Formula  Space group  Method  Distance between the nearest niobium and sulfur atoms [Å]
Nb2S3  #11  DFT-r2SCAN  2.39